Calculated properties

A C atom (in a molecule with no bond to the surface; bonded to H, 2 C and Hf; one of 10 alike) of intact adsorbed HfCp2Me2 on (101) surface of α-cristobalite SiO2 with a single-silanol density of 4.9 nm⁻² (adsorption density 0.61 nm⁻²) was studied in r²SCAN ΔSCF on r²SCAN+rVV10 geometries (remark: not checked against measurements), where its core-level C 1s binding-energy shift (relative to C bonded to H, 2 C and Hf in gaseous HfCp2Me2) equals -0.37 eV, its initial-state part of the C 1s shift (relative to C bonded to H, 2 C and Hf in gaseous HfCp2Me2) equals 0.27 eV and its final-state (screening) part of the C 1s shift (relative to C bonded to H, 2 C and Hf in gaseous HfCp2Me2) equals -0.64 eV.

Within HSE06 ΔSCF on r²SCAN+rVV10 geometries, a C atom (bonded to 3 H and C; one of 8 alike) of intact adsorbed Ti(OiPr)4 on hydroxylated α-Al2O3(0001), with 15.3 bridging OH per nm² (coverage 0.73 per nm²) (remark: not checked against measurements) is found to have a core-level C 1s binding-energy shift (relative to C bonded to 3 H and C in gaseous Ti(OiPr)4) of -0.74 eV.

A C atom (bonded to 2 H, N and C; C-N 1.47 Å, C-C 1.53 Å; one of 3 alike) of intact adsorbed Zr(NEtMe)4 on clean Ru(0001) surface (adsorption density 0.63 nm⁻²) was studied in PBEsol ΔSCF on r²SCAN+rVV10 geometries (remark: not checked against measurements), where its core-level C 1s binding-energy shift (relative to C bonded to 2 H, N and C in gaseous Zr(NEtMe)4, after adding the adsorbate-free surface's work function) equals -0.29 eV.

A C atom (in C6H18N3Sn; bonded to 3 H and N; one of 6 alike) of the adsorbed product of the step O-H* + Sn(NMe2)4 → O-Sn(NMe2)3* + HNMe2 on hydroxyl-covered m-HfO2(-111) with terminal OH at 2.3/nm², bridging OH at 2.3/nm² and H2O at 2.3/nm² (adsorption density 0.76 nm⁻²) was studied in HSE06 ΔSCF on r²SCAN+rVV10 geometries (remark: not checked against measurements; the product may have lower forms), where its C 1s core-level shift (CLS) referenced to C with 3 H and one N as bonded neighbors in the isolated Sn(NMe2)4 molecule equals -1.10 eV.

A C atom (in C11H10Co2O5; bonded to 2 C and 2 Co) of the adsorbed product of the step CCTBA → CO* + C11H10Co2O5* (CCTBA dissociates at its Co-C bond) on clean Pt(111) surface (adsorption density 0.94 nm⁻²) was studied in r²SCAN ΔSCF on r²SCAN+rVV10 geometries (remark: not checked against measurements; the program warned about the relaxation's electronic state; the product may have lower forms), where its core-level C 1s binding-energy shift (relative to C bonded to 2 C and 2 Co in gaseous CCTBA, after adding the adsorbate-free surface's work function) equals -1.23 eV, its initial-state part of the C 1s shift (relative to C bonded to 2 C and 2 Co in gaseous CCTBA, after adding the adsorbate-free surface's work function) equals 0.97 eV and its final-state (screening) part of the C 1s shift (relative to C bonded to 2 C and 2 Co in gaseous CCTBA, after adding the adsorbate-free surface's work function) equals -2.20 eV.

A C atom (in C2H5Zn; bonded to 2 H, C and Zn) of the adsorbed product of the step O-H* + ZnEt2 → O-ZnEt* + C2H6 on GaN(0001) with 0.75 ML OH and 0.25 ML H2O together capping every top Ga atom (adsorption density 0.95 nm⁻²) was studied in PBEsol ΔSCF on r²SCAN+rVV10 geometries (remark: not checked against measurements; the slab has an unscreened polarization field; the surface is metastable, as it has a lower form; the product may have lower forms), where its ΔBE(C 1s) relative to C bonded to 2 H, C and Zn in gaseous ZnEt2 equals -1.47 eV.

A C atom (bonded to 3 H and C; 2.5 Å above the adsorbate-free surface's top heavy atom) of intact adsorbed AlEt3 on bare AlN(10-10) (coverage 1.08 per nm²) was studied in PBEsol ΔSCF on r²SCAN+rVV10 geometries (remark: not checked against measurements; partly dissociated, with a bond stretched by over 18%; at best metastable, as a reacted form is lower), where its carbon 1s core-electron binding energy shift (ΔCEBE) relative to the C site bonded to 3 H and one C in gaseous Al(C2H5)3 equals -0.60 eV.

A C atom (in C4H9S; bonded to 2 H and 2 C; 2.5 Å above the adsorbate-free surface's top heavy atom) of reacted BuSH (split into C4H9S (on Zr) and H (on O)) on clean m-ZrO2(-111) (adsorption density 0.75 nm⁻²) was studied in HSE06 ΔSCF on r²SCAN+rVV10 geometries (remark: not checked against measurements; other products may be lower), where its core-level C 1s binding-energy shift (relative to C bonded to 2 H and 2 C in gaseous BuSH, 1.52 and 1.53 Å from its heavy neighbours) equals -0.79 eV.

Within HSE06 ΔSCF, a C atom (bonded to 3 Si at 1.77 to 1.78 Å; 2.1 Å from the defect's centre; 2.0 Å into the 4H-SiC from the interface) at a Si vacancy (charge -3; spin moment 1 μB; 3.8 Å into the 4H-SiC from the interface) in a stack of SiO2 film on (11-20)-oriented 4H-SiC (remark: atoms' shifts narrowly missed their lab check; one small model of the interface; the mean of any spin-split line) is found to have an EB(C 1s) − ⟨EB⟩(C 1s inside defect-free 4H-SiC) of -3.08 eV.

Within PBEsol ΔSCF on r²SCAN+rVV10 geometries, a C atom (in a molecule with no bond to the surface; bonded to 3 H and Ga; C-Ga 1.92 Å) of intact adsorbed GaMe3 on clean β-Si3N4(10-10) slab (adsorption density 0.76 nm⁻²) (remark: not checked against measurements; partly dissociated, with a bond stretched by over 18%; at best metastable, as a reacted form is lower; less sure, as electrons probably drifted into a level that the hole pulls down; a charge-transfer final state, so the main line may lie higher) is found to have a C 1s core-level shift relative to C bonded to 3 H and Ga in gas-phase GaMe3 of 2.12 eV.

A C atom (bonded to 2 C and O) of intact adsorbed acetylacetone (enol) on clean, dimerized Si0.5Ge0.5(100) with p(2x2) dimer buckling (adsorption density 0.82 nm⁻²) was studied in PBEsol ΔSCF on r²SCAN+rVV10 geometries (remark: not checked against measurements; one random arrangement of the alloy; less sure, as electrons probably drifted into a level that the hole pulls down), where its shift in carbon 1s binding energy from that of carbon bonded to O and 2 C in gaseous acetylacetone at heavy-atom distances of 1.31, 1.38 and 1.49 Å equals -2.00 eV.

A C atom (in C6H15O3Ti; bonded to H, O and 2 C; one of 2 alike) of the adsorbed product of the step O-Ti(OiPr)3* + H2O → O-Ti(OH)(OiPr)2* + iPrOH (earlier: Ti(OiPr)4 binds at O-H and loses OiPr as iPrOH) on a-Ta2O5 (4.7 OH/nm²) (adsorption density 0.79 nm⁻²) was studied in r²SCAN ΔSCF on r²SCAN+rVV10 geometries (remark: not checked against measurements; one small patch, and a learned potential made the glass; the surface is metastable, as it has a lower form; the product may have lower forms), where its core-level C 1s binding-energy shift (relative to C bonded to H, O and 2 C in gaseous Ti(OiPr)4) equals -0.93 eV, its initial-state part of the C 1s shift (relative to C bonded to H, O and 2 C in gaseous Ti(OiPr)4) equals 0.00 eV and its final-state (screening) part of the C 1s shift (relative to C bonded to H, O and 2 C in gaseous Ti(OiPr)4) equals -0.93 eV.

A C atom (in C6H18N3Sn; bonded to 3 H and N; one of 6 alike) of the adsorbed product of the step Ge-H* + Sn(NMe2)4 → Ge-Sn(NMe2)3* + HNMe2 on (2×1)-reconstructed Ge(100) surface with each dimer atom capped by one H (adsorption density 0.78 nm⁻²) was studied in PBEsol ΔSCF on r²SCAN+rVV10 geometries (remark: not checked against measurements; the product may have lower forms), where its C 1s core-level shift (CLS) referenced to C with 3 H and one N as bonded neighbors in the isolated Sn(NMe2)4 molecule equals -1.17 eV.

Within RPBE ΔSCF on r²SCAN+rVV10 geometries, a C atom (in C6H6, which has no bond to the surface; bonded to H and 2 C; one of 6 alike) of reacted (benzene)(1,3-cyclohexadiene)ruthenium (split into C6H8Ru (on Mo and O) and C6H6 (with no bond to the surface)) on Mo(110) with half a monolayer of O adsorbed at three-fold hollows in a (2×1) pattern (adsorption density 0.89 nm⁻²) (remark: not checked against measurements; other products may be lower; a charge-transfer final state, so the main line may lie higher) is found to have a core-level C 1s binding-energy shift (relative to C bonded to H, 2 C and Ru in gaseous Ru(C6H6)(chd), a mean over 6 such atoms, after adding the adsorbate-free surface's work function) of -1.13 eV.

Substitutional Sc on the Si site complexed with substitutional vanadium on the Si site in 4H-SiC (P6_3mc) (4H polytype, charge 0, on the Si site with 4 C at 1.88 to 1.89 Å and the Si site with 4 C at 1.89 to 1.90 Å, atom: C with 1 V at 1.83 Å, 2 Si at 1.87 Å and 1 Sc at 2.15 Å, 1.8 Å from the defect) was studied in HSE06 ΔSCF on r²SCAN geometries (remark: such values missed their lab check), where its C 1s core-level shift relative to the same site in the perfect crystal equals -0.38 eV and its C 1s core-level shift with respect to the site-averaged pristine bulk value equals -0.40 eV.

Within PBEsol ΔSCF on r²SCAN+rVV10 geometries, a C atom (bonded to 2 H, N and C; one of 2 alike) of intact adsorbed HNEt2 on bare Rh(111) (coverage 1.01 per nm²) (remark: not checked against measurements) is found to have a core-level C 1s binding-energy shift (relative to C bonded to 2 H, N and C in gaseous HNEt2, after adding the adsorbate-free surface's work function) of -0.55 eV.